Relaxed structures from a DFT study of the Zn vacancy at the threading screw (c-type) dislocation in ZnO (P63mc)

They can include metastable forms and reference structures, such as a clean host or a free molecule. Learned potentials proposed many of the starting structures, and made any amorphous part.

The defect in the dipole's cell (O336Zn335), relaxed in r2SCAN:
671
Lattice="17.7143 -19.567 2.6031 20.9673 19.567 -2.603 0 0 10.4225" pbc="T T T"
O 27.644 12.104 -1.502
O 18.003 12.156 -1.383
O 21.216 12.131 -1.263
O 24.439 12.114 -1.303
O 16.357 14.982 -1.35
Zn 14.752 10.271 -1.055
O 22.822 14.944 -1.101
O 19.584 14.971 -1.144
Zn 16.396 7.498 -0.856
Zn 27.697 10.22 -0.93
Zn 26.102 7.405 -0.798
Zn 17.99 10.276 -0.79
Zn 16.342 13.072 -0.843
O 21.191 17.759 -0.833
Zn 22.859 7.435 -0.657
Zn 19.611 7.454 -0.676
Zn 21.226 10.245 -0.68
Zn 24.47 10.226 -0.727
Zn 26.085 13.027 -0.713
Zn 24.497 4.628 -0.562
Zn 17.996 4.661 -0.587
Zn 22.84 13.034 -0.598
Zn 19.593 13.061 -0.638
Zn 21.239 4.657 -0.493
Zn 17.933 15.852 -0.516
Zn 21.202 15.832 -0.4
Zn 19.631 1.882 -0.245
Zn 22.874 1.872 -0.238
O 5.13 4.654 -0.118
O 32.401 1.872 0.019
Zn 1.873 0.893 0.088
Zn 5.113 0.884 0.089
Zn 37.306 0.886 0.128
O 8.306 4.779 0.082
Zn 14.598 -0.891 0.175
Zn 27.591 -0.845 0.242
Zn 8.313 0.843 0.184
O 9.768 2.126 0.169
O 34.046 4.651 0.185
Zn 34.017 0.847 0.255
O 29.195 -1.928 0.352
O 9.997 7.474 0.419
Zn 16.345 -3.668 0.507
Zn 6.73 3.665 0.493
Zn 26.056 -3.655 0.573
O 30.805 4.597 0.647
O 11.651 4.657 0.601
O 11.601 10.289 0.576
O 30.955 -4.622 0.728
Zn 11.542 1.542 0.75
Zn 13.127 -3.596 0.846
O 13.219 7.485 0.79
Zn 30.737 -0.758 0.932
Zn 32.499 3.587 0.887
Zn 9.832 3.925 0.92
Zn 8.287 6.586 0.852
O 29.243 7.414 0.885
O 14.809 10.307 0.928
Zn 27.633 -6.494 0.953
Zn 29.208 -3.744 1.015
O 27.632 10.219 1.049
O 8.274 -4.627 1.081
O 13.448 2 1.078
O 14.841 4.707 1.135
O 16.431 7.488 1.125
O 16.384 13.163 1.137
Zn 11.559 -6.51 1.226
O 9.953 -1.721 1.195
O 29.402 1.557 1.189
O 27.701 4.532 1.158
Zn 11.544 6.537 1.217
O 26.061 7.391 1.183
O 18.016 10.309 1.19
O 32.47 -1.771 1.33
Zn 30.91 6.439 1.301
O 19.62 7.449 1.305
O 22.844 7.426 1.325
O 24.441 10.245 1.253
O 21.225 10.266 1.3
O 19.607 13.111 1.341
O 26.033 13.073 1.269
Zn 9.945 -9.342 1.36
Zn 30.852 -6.482 1.358
O 5.088 -4.629 1.398
O 18.004 4.618 1.395
O 24.474 4.584 1.423
Zn 13.141 9.358 1.391
O 22.823 13.075 1.382
Zn 9.967 -3.7 1.499
Zn 29.384 3.5 1.518
O 21.233 4.614 1.489
Zn 29.301 9.276 1.514
O 17.964 15.939 1.461
Zn 8.344 -6.527 1.601
O 6.702 -1.822 1.575
O 26.118 1.754 1.611
Zn 14.728 12.171 1.563
O 21.197 15.89 1.579
O 3.479 -1.819 1.737
O 35.63 -1.767 1.73
O 16.363 1.774 1.657
O 19.606 1.806 1.738
O 22.864 1.796 1.745
Zn 13.154 3.834 1.651
Zn 27.722 6.433 1.681
Zn 14.76 6.599 1.654
Zn 16.364 9.368 1.708
Zn 27.66 12.057 1.735
Zn 32.372 -3.682 1.76
Zn 26.072 9.266 1.785
Zn 17.947 12.172 1.842
Zn 16.261 15.013 1.839
Zn 17.978 6.528 1.898
Zn 24.472 6.49 1.933
Zn 19.588 9.334 1.888
Zn 22.836 9.308 1.918
Zn 24.448 12.099 1.926
Zn 6.749 -3.755 1.996
Zn 16.345 3.728 1.989
Zn 26.129 3.686 2.019
Zn 21.222 6.522 1.997
Zn 21.197 12.124 1.965
O 17.925 -0.993 2.075
O 21.198 -0.982 2.065
O 24.453 -0.998 2.096
O 1.868 0.972 2.072
O 5.132 0.976 2.078
O 37.28 0.983 2.113
Zn 19.545 14.941 2.085
Zn 22.812 14.903 2.126
Zn 3.493 -3.746 2.168
O 14.562 -1.05 2.211
O 27.644 -1.042 2.243
Zn 27.799 0.909 2.192
O 8.357 1.006 2.187
Zn 19.598 3.735 2.167
Zn 22.859 3.722 2.174
Zn 8.251 -0.931 2.272
Zn 11.051 -0.643 2.256
Zn 14.643 0.958 2.276
O 33.975 1.005 2.264
O 19.588 -14.921 2.425
O 19.575 -3.757 2.356
O 22.832 -3.757 2.383
Zn 5.109 -0.966 2.434
Zn 33.921 -0.976 2.413
Zn 17.974 0.948 2.444
Zn 24.509 0.945 2.449
Zn 21.163 17.695 2.383
O 16.322 -14.927 2.511
O 21.206 -6.533 2.548
O 16.32 -3.759 2.487
Zn 1.861 -0.959 2.484
Zn 37.27 -0.956 2.488
Zn 21.233 0.95 2.473
O 6.756 3.754 2.485
O 17.963 -12.139 2.614
O 21.213 -12.123 2.59
O 19.588 -9.332 2.627
O 17.964 -6.536 2.597
O 26.084 -3.75 2.559
O 24.433 -12.068 2.717
O 16.349 -9.348 2.738
O 22.825 -9.307 2.667
O 24.461 -6.532 2.657
O 11.547 1.117 2.693
O 14.717 -12.125 2.792
O 14.72 -6.583 2.8
O 13.074 -3.805 2.836
Zn 16.294 -1.811 2.84
Zn 19.567 -1.831 2.787
Zn 22.818 -1.83 2.81
Zn 3.497 1.822 2.797
O 8.355 6.573 2.83
O 26.085 -9.304 2.864
O 27.699 -6.496 2.935
Zn 6.718 1.822 2.905
Zn 35.661 1.8 2.905
O 32.416 3.694 2.882
O 9.956 3.852 2.873
Zn 17.973 -15.891 2.997
Zn 21.211 -15.891 2.982
O 13.095 -9.336 2.997
O 29.32 -3.705 2.979
Zn 26.025 -1.811 2.974
O 9.996 9.331 3.022
Zn 14.737 -15.92 3.148
O 11.464 -12.142 3.101
Zn 17.972 -4.628 3.108
Zn 21.199 -4.627 3.055
O 30.851 -0.598 3.054
Zn 5.105 4.634 3.102
Zn 19.598 -13.089 3.168
Zn 22.82 -13.079 3.221
Zn 19.596 -7.449 3.216
O 11.484 -6.522 3.208
Zn 24.429 -4.624 3.152
Zn 32.441 1.772 3.235
Zn 9.821 1.921 3.214
O 11.606 6.504 3.201
Zn 16.367 -13.098 3.264
Zn 17.993 -10.283 3.285
Zn 21.208 -10.264 3.255
O 9.877 -9.333 3.34
Zn 16.39 -7.47 3.334
Zn 22.813 -7.427 3.253
O 30.918 -6.437 3.343
Zn 14.772 -4.683 3.303
Zn 29.152 -1.77 3.288
O 30.847 6.45 3.289
Zn 24.416 -10.216 3.381
Zn 26.036 -7.421 3.446
Zn 13.191 -1.942 3.398
Zn 34.104 4.604 3.351
Zn 8.258 4.686 3.385
O 13.209 9.308 3.372
Zn 13.148 -13.087 3.509
Zn 14.767 -10.271 3.466
Zn 27.631 -4.596 3.462
O 9.759 -3.847 3.47
O 29.23 3.593 3.527
O 29.246 9.269 3.497
O 14.812 12.133 3.541
Zn 27.649 -10.223 3.645
Zn 13.161 -7.467 3.627
O 8.243 -6.564 3.582
O 13.148 3.592 3.621
O 14.793 6.47 3.629
Zn 9.93 7.459 3.636
O 32.434 -3.497 3.746
O 30.812 0.735 3.735
O 27.648 6.432 3.668
O 16.408 9.303 3.686
O 27.628 12.08 3.716
Zn 11.546 -10.291 3.769
Zn 29.246 -7.402 3.77
Zn 11.539 -4.635 3.802
O 26.036 9.264 3.767
Zn 11.542 10.277 3.808
O 18.004 12.139 3.821
O 16.393 14.984 3.819
Zn 11.481 4.648 3.854
Zn 30.913 4.569 3.854
O 24.44 6.449 3.914
O 18.005 6.473 3.878
O 19.614 9.302 3.867
O 22.831 9.289 3.898
O 21.219 12.122 3.946
O 24.438 12.113 3.907
Zn 9.944 -7.477 3.994
Zn 30.785 -4.58 3.989
O 6.669 -3.661 3.987
O 11.34 -1.388 3.963
O 26.058 3.603 4.007
O 16.381 3.651 3.968
O 21.222 6.48 3.976
Zn 13.127 7.454 4.035
O 3.453 -3.685 4.148
O 19.603 3.678 4.146
Zn 29.311 7.398 4.104
O 22.832 14.941 4.108
O 19.598 14.953 4.068
O 27.57 0.699 4.241
Zn 29.118 1.811 4.236
O 22.83 3.666 4.154
Zn 14.75 10.265 4.157
Zn 9.55 -2.153 4.343
O 8.17 -0.802 4.253
O 14.628 0.84 4.278
Zn 12.795 1.732 4.334
Zn 14.698 4.619 4.326
Zn 27.689 10.196 4.288
Zn 16.349 13.081 4.343
Zn 8.265 -4.778 4.36
O 5.046 -0.887 4.415
O 33.898 -0.834 4.406
O 17.951 0.891 4.423
O 24.436 0.862 4.432
Zn 27.723 4.6 4.372
Zn 16.356 7.446 4.35
Zn 26.092 7.402 4.409
Zn 17.977 10.258 4.413
O 21.212 17.753 4.368
O 1.828 -0.899 4.465
O 37.247 -0.888 4.469
O 21.206 0.891 4.453
Zn 19.594 7.444 4.531
Zn 21.22 10.237 4.529
Zn 24.466 10.226 4.481
Zn 26.081 13.033 4.498
Zn 5.091 -4.67 4.622
Zn 32.06 -1.707 4.585
Zn 17.952 4.644 4.625
Zn 24.487 4.615 4.644
Zn 22.851 7.428 4.554
Zn 19.591 13.044 4.569
Zn 22.839 13.032 4.612
Zn 21.22 4.65 4.715
Zn 17.952 15.833 4.693
O 16.355 -1.879 4.83
O 19.603 -1.876 4.77
O 22.87 -1.88 4.794
O 3.513 1.868 4.78
Zn 16.257 1.858 4.786
Zn 21.212 15.827 4.805
Zn 6.665 -1.883 4.894
Zn 35.552 -1.831 4.881
Zn 26.101 1.815 4.876
O 6.81 1.86 4.892
O 35.645 1.876 4.896
O 17.964 -15.819 4.979
O 21.22 -15.821 4.964
O 21.227 -4.651 5.036
Zn 3.451 -1.888 4.971
O 26.172 -1.88 4.959
Zn 19.573 1.874 4.955
Zn 22.839 1.865 4.969
O 14.71 -15.829 5.13
O 19.601 -13.041 5.148
O 17.968 -4.654 5.088
O 24.498 -4.65 5.136
O 10.132 1.887 5.145
O 5.155 4.645 5.086
O 16.346 -13.044 5.244
O 22.845 -13.026 5.204
O 21.224 -10.237 5.235
O 19.6 -7.447 5.196
O 22.852 -7.43 5.233
O 29.58 -1.847 5.22
O 17.986 -10.263 5.263
O 16.379 -7.495 5.313
O 14.788 -4.779 5.284
Zn 17.986 -0.89 5.295
Zn 21.232 -0.901 5.292
Zn 24.495 -0.9 5.337
Zn 1.878 0.896 5.298
Zn 5.144 0.886 5.305
Zn 37.298 0.893 5.336
O 32.472 2.082 5.275
O 34.11 4.733 5.335
Zn 17.958 -17.744 5.413
O 14.726 -10.254 5.446
O 24.467 -10.211 5.36
O 26.113 -7.424 5.426
O 27.791 -4.612 5.444
O 13.325 -2.127 5.374
Zn 14.783 -0.848 5.391
Zn 8.486 0.883 5.391
Zn 34.038 0.885 5.432
O 8.409 4.658 5.356
O 13.101 -13.049 5.487
Zn 27.85 -0.926 5.46
O 13.096 -7.472 5.612
Zn 19.603 -3.679 5.588
Zn 22.844 -3.683 5.611
O 10.009 7.459 5.617
Zn 16.362 -14.953 5.74
Zn 19.596 -14.946 5.655
Zn 16.365 -3.669 5.698
Zn 6.747 3.662 5.724
Zn 17.992 -12.145 5.846
Zn 21.208 -12.12 5.822
O 11.49 -10.284 5.752
O 29.34 -7.437 5.751
Zn 17.993 -6.488 5.822
Zn 21.214 -6.48 5.782
O 11.442 -4.656 5.801
Zn 26.083 -3.678 5.787
O 11.637 4.65 5.828
O 11.602 10.27 5.789
Zn 19.602 -9.305 5.858
Zn 22.816 -9.284 5.904
Zn 24.447 -6.475 5.894
O 30.774 4.625 5.854
Zn 14.768 -12.142 6.011
Zn 24.406 -12.084 5.962
Zn 16.395 -9.348 5.971
O 9.873 -7.482 5.978
Zn 14.807 -6.587 6.05
O 30.969 -4.614 5.965
Zn 11.55 -1.543 5.955
Zn 8.338 6.502 6.048
O 13.206 7.458 6.013
Zn 26.049 -9.281 6.094
Zn 13.26 -3.927 6.121
Zn 30.895 1.606 6.144
Zn 9.961 3.591 6.065
Zn 32.589 3.873 6.146
O 29.229 7.449 6.086
O 14.809 10.277 6.137
Zn 13.156 -9.345 6.225
Zn 27.677 -6.45 6.154
Zn 29.309 -3.523 6.195
O 29.023 1.921 6.217
Zn 11.55 -12.165 6.331
O 8.252 -4.708 6.337
O 9.643 -2.001 6.287
O 14.815 4.622 6.301
O 16.413 7.453 6.329
O 27.645 10.267 6.268
O 16.428 13.071 6.327
Zn 11.547 -6.538 6.41
O 13.139 1.718 6.406
O 27.605 4.654 6.355
O 26.032 7.445 6.39
O 18.022 10.265 6.394
Zn 11.528 6.505 6.454
Zn 30.899 6.492 6.507
O 19.62 7.438 6.513
O 22.838 7.432 6.535
O 21.23 10.26 6.51
O 24.439 10.265 6.462
O 26.052 13.091 6.479
Zn 9.947 -9.358 6.568
Zn 30.853 -6.472 6.579
O 5.089 -4.622 6.604
O 32.447 -1.684 6.594
O 18 4.621 6.61
O 24.453 4.596 6.627
Zn 13.141 9.333 6.602
O 19.626 13.085 6.55
O 22.838 13.077 6.592
Zn 13.122 3.696 6.716
O 21.23 4.614 6.698
Zn 29.306 9.308 6.728
O 18.019 15.906 6.68
Zn 8.332 -6.601 6.849
O 16.389 1.815 6.785
Zn 14.745 6.52 6.827
Zn 14.744 12.139 6.766
O 21.235 15.883 6.786
Zn 9.939 -3.837 6.854
Zn 32.43 -3.668 6.896
O 6.73 -1.778 6.869
O 35.698 -1.8 6.874
O 26.11 1.75 6.865
O 19.611 1.81 6.94
Zn 29.262 3.77 6.868
Zn 27.689 6.531 6.917
Zn 16.362 9.333 6.91
Zn 27.704 12.119 6.942
O 3.49 -1.814 6.955
O 22.859 1.797 6.954
Zn 26.077 9.315 7.001
Zn 17.975 6.529 7.107
Zn 24.468 6.501 7.142
Zn 19.601 9.318 7.1
Zn 22.846 9.311 7.128
Zn 17.986 12.113 7.057
Zn 24.47 12.116 7.137
Zn 16.388 14.868 7.092
Zn 6.75 -3.733 7.196
Zn 16.341 3.747 7.21
Zn 26.1 3.697 7.226
Zn 21.223 6.52 7.207
Zn 21.223 12.113 7.177
O 17.965 -0.983 7.285
O 21.234 -0.983 7.276
O 24.514 -1.001 7.319
O 1.883 0.975 7.283
O 5.161 0.988 7.29
O 37.294 0.98 7.322
Zn 19.604 14.908 7.295
Zn 22.851 14.902 7.338
O 17.952 -17.698 7.397
Zn 3.498 -3.743 7.383
O 14.739 -1.012 7.394
O 8.525 1.045 7.428
O 34.028 1.024 7.427
Zn 19.598 3.736 7.372
Zn 22.851 3.723 7.387
O 27.901 -1.077 7.478
Zn 8.452 -0.963 7.49
Zn 12.038 0.642 7.466
Zn 14.84 0.925 7.482
Zn 27.799 0.929 7.51
O 19.603 -14.923 7.637
O 19.598 -3.753 7.57
O 22.855 -3.76 7.591
Zn 34.15 -0.928 7.607
Zn 31.377 -0.55 7.603
Zn 17.983 0.959 7.641
Zn 21.243 17.68 7.606
O 16.343 -14.918 7.723
O 16.341 -3.758 7.69
Zn 1.872 -0.956 7.696
Zn 5.122 -0.953 7.659
Zn 37.31 -0.96 7.694
Zn 21.23 0.95 7.683
Zn 24.49 0.944 7.67
O 6.77 3.754 7.704
O 17.979 -12.136 7.826
O 21.23 -12.129 7.802
O 19.6 -9.334 7.838
O 17.976 -6.539 7.804
O 21.219 -6.536 7.761
O 26.113 -3.76 7.764
O 24.472 -12.113 7.939
O 16.363 -9.339 7.949
O 22.842 -9.322 7.882
O 24.47 -6.529 7.873
O 11.548 -1.12 7.898
O 14.744 -12.096 7.992
O 14.742 -6.573 8.028
Zn 19.603 -1.827 8.002
Zn 22.861 -1.832 8.014
O 30.865 1.216 8.03
Zn 3.518 1.828 8.002
O 8.369 6.577 8.024
O 26.09 -9.316 8.073
O 27.713 -6.522 8.133
O 13.138 -3.856 8.074
Zn 16.378 -1.827 8.112
Zn 26.149 -1.809 8.091
Zn 6.794 1.806 8.056
Zn 35.703 1.822 8.136
O 10.014 3.8 8.055
O 32.491 3.844 8.099
Zn 17.986 -15.89 8.208
Zn 21.227 -15.891 8.192
O 13.1 -9.326 8.206
O 29.364 -3.704 8.193
Zn 14.755 -15.897 8.35
O 11.472 -12.126 8.316
Zn 17.996 -4.632 8.308
Zn 21.221 -4.629 8.266
Zn 5.118 4.625 8.323
Zn 19.61 -13.091 8.381
Zn 22.834 -13.089 8.437
Zn 19.607 -7.45 8.427
O 11.486 -6.504 8.394
Zn 24.454 -4.617 8.373
Zn 13.273 -1.925 8.417
O 11.603 6.517 8.436
Zn 16.379 -13.087 8.473
Zn 18.003 -10.282 8.499
Zn 21.218 -10.269 8.466
O 9.881 -9.305 8.55
Zn 22.826 -7.436 8.463
Zn 32.637 1.938 8.545
Zn 8.316 4.677 8.523
O 30.844 6.473 8.487
Zn 24.434 -10.25 8.588
Zn 16.411 -7.469 8.559
Zn 26.045 -7.431 8.648
O 30.924 -6.478 8.561
Zn 14.837 -4.687 8.587
Zn 27.667 -4.62 8.628
Zn 9.898 1.936 8.614
Zn 34.183 4.674 8.638
O 13.208 9.326 8.583
Zn 13.183 -13.024 8.726
Zn 14.778 -10.249 8.679
O 13.327 3.843 8.688
O 29.247 9.276 8.708
O 14.814 12.138 8.748
Zn 13.163 -7.455 8.828
O 8.297 -6.47 8.825
O 9.944 -3.593 8.825
Zn 29.283 -1.852 8.787
O 29.274 3.559 8.83
O 14.842 6.558 8.809
Zn 27.649 -10.245 8.854
O 32.6 -3.733 8.864
O 27.659 6.426 8.897
Zn 9.926 7.46 8.857
O 16.423 9.34 8.891
Zn 11.548 -10.269 8.984
Zn 29.248 -7.424 8.989
Zn 11.548 4.63 9.025
O 26.044 9.271 8.982
Zn 11.535 10.274 9.017
Zn 11.612 -4.649 9.055
Zn 30.941 4.599 9.093
O 18.021 6.487 9.091
O 24.446 6.459 9.123
O 19.619 9.311 9.082
O 22.834 9.295 9.109
Zn 9.964 -7.454 9.226
Zn 30.854 -4.609 9.167
O 6.712 -3.654 9.176
O 11.747 1.378 9.177
O 26.066 3.636 9.207
O 16.416 3.655 9.202
O 21.232 6.485 9.188
Zn 13.142 7.468 9.227
Zn 29.317 7.408 9.33
O 3.491 -3.685 9.363
O 31.049 -1.104 9.357
O 19.63 3.679 9.353
O 22.846 3.671 9.367
Zn 8.397 -4.621 9.529
Zn 10.308 -1.734 9.545
O 8.47 -0.845 9.491
O 14.914 0.795 9.463
O 27.756 0.816 9.493
O 5.145 -0.896 9.638
O 34.189 -0.848 9.578
O 18.037 0.88 9.622
O 24.485 0.881 9.649
Zn 29.591 1.702 9.636
Zn 13.537 2.146 9.556
Zn 27.759 4.576 9.602
Zn 14.822 4.77 9.581
O 1.892 -0.902 9.676
O 37.349 -0.894 9.674
O 21.247 0.891 9.664
Zn 5.145 -4.65 9.835
Zn 32.681 -2.063 9.827
Zn 6.841 -1.863 9.998
O 19.567 -1.876 9.984
O 22.825 -1.883 9.995
Zn 26.169 1.848 10.039
O 3.496 1.872 9.985
O 6.741 1.875 10.047
O 16.273 -1.866 10.098
O 26.064 -1.891 10.077
Zn 16.421 1.876 10.105
O 35.649 1.855 10.118
O 17.973 -15.818 10.19
O 21.229 -15.815 10.173
O 21.206 -4.65 10.247
Zn 3.529 -1.884 10.175
Zn 35.735 -1.888 10.175
O 14.72 -15.812 10.335
O 17.938 -4.647 10.292
O 12.95 -1.892 10.348
O 19.599 -13.035 10.36
O 22.844 -13.034 10.416
O 21.216 -10.237 10.446
O 19.583 -7.441 10.408
O 22.837 -7.432 10.442
O 24.473 -4.648 10.354
O 16.35 -13.033 10.454
O 17.972 -10.245 10.478
O 16.34 -7.447 10.536
Zn 17.941 -0.892 10.512
Zn 21.199 -0.901 10.503
Zn 24.434 -0.893 10.533
Zn 17.974 -17.743 10.624
O 24.456 -10.222 10.566
O 26.083 -7.449 10.63
O 14.68 -4.66 10.558
O 27.699 -4.682 10.612
O 13.125 -13.007 10.702
O 14.727 -10.23 10.657
O 27.704 -10.238 10.837
O 13.081 -7.458 10.809
Zn 19.582 -3.681 10.797
Zn 22.823 -3.681 10.824
Zn 19.605 -14.942 10.867
Zn 16.379 -14.942 10.951
Zn 21.211 -12.121 11.033
O 11.488 -10.268 10.963
O 29.322 -7.435 10.972
Zn 17.981 -6.477 11.04
Zn 21.203 -6.48 10.991
O 11.45 -4.654 11.029
Zn 17.994 -12.129 11.057
Zn 19.598 -9.3 11.07
Zn 22.812 -9.288 11.111
Zn 24.433 -6.477 11.098
Zn 14.791 -12.108 11.237
Zn 24.415 -12.099 11.16
Zn 16.386 -9.307 11.183
O 9.882 -7.463 11.203
Zn 14.753 -6.504 11.246
Zn 26.034 -9.299 11.305
Zn 13.154 -9.323 11.438
Zn 11.55 -12.149 11.542
O 17.955 -17.697 12.606
